r²SCAN predicts that a neutral monovacancy (V_Bi) in α-Bi has a change in total supercell magnetisation on introducing a vacancy of 0.00 μB.

r²SCAN predicts that a neutral nitrogen monovacancy (V_N) in MgTi4N5 in R-3m has a change in total supercell magnetisation on introducing a vacancy of 0.00 μB.

r²SCAN gives a neutral cadmium monovacancy (V_Cd) in Cd2SnSiP4 in I-4 a change in total supercell magnetisation on introducing a vacancy of 1.8 μB.

r²SCAN gives a neutral oxygen monovacancy (V_O) in HoCuW2O8 in P2/c (remark: 4f moments left out) a change in total supercell magnetisation on introducing a vacancy of 0.00 μB.

r²SCAN+rVV10 gives a neutral selenium monovacancy (V_Se) in InSbSe in Pm a change in total supercell magnetisation on introducing a vacancy of 0.00 μB.

r²SCAN gives a neutral nitrogen monovacancy (V_N) in LiHf3N4 in Pm-3m a change in total supercell magnetisation on introducing a vacancy of 0.00 μB.

r²SCAN+rVV10 predicts that a neutral tellurium monovacancy (V_Te) in AgSbTe in Pnma has a change in total supercell magnetisation on introducing a vacancy of 0.00 μB.

r²SCAN predicts that a neutral platinum monovacancy (V_Pt) in TbPt2In in Pnma (remark: 4f moments left out) has a change in total supercell magnetisation on introducing a vacancy of 0.00 μB.

r²SCAN+rVV10 gives a neutral silver monovacancy (V_Ag) in Ag2InBS4 in I-4 a change in total supercell magnetisation on introducing a vacancy of 0.00 μB.

r²SCAN gives a neutral oxygen monovacancy (V_O) in kyawthuite (BiSbO4) a change in total supercell magnetisation on introducing a vacancy of 0.00 μB.

r²SCAN gives a neutral uranium monovacancy (V_U) in UPt3 in Pm-3m a change in total supercell magnetisation on introducing a vacancy of -5.21 μB.

r²SCAN gives a neutral gallium monovacancy (V_Ga) in AuZnGa in F-43m a change in total supercell magnetisation on introducing a vacancy of 0.00 μB.